Calculated properties

## GeSi₁₅ [No. 146], Al on the Si site (AlSi) (site 5 of 7), 1 in 30
r2SCAN-L results
remark: doubtful
DOS near E_F (about ±0.4 eV): 0.146 states/eV per atom

## (010) ZnCd₂PbSe₄ surface [No. 8], 8.5 Å film
N12 results
remark: doubtful: it includes the strain energy of another functional's geometry
γ_surf: 0.1 J/m^2

## (100) orthorhombic RuB₂ surface, 5.7 Å film
GAM results
DOS near E_F (about ±0.2 eV): 0.363 states/eV per atom

## Ir3Rh2 [I4/mmm], Mn substituting for Rh, 1 in 10
r2SCAN results
DOS near E_F (about ±0.4 eV): 1.048 states/eV per atom
spin polarisation of the electronic states near the Fermi level: 2.76 %
total spin magnetic moment of the cell: 2.939 μ_B
maximum local spin moment: 3.685 μ_B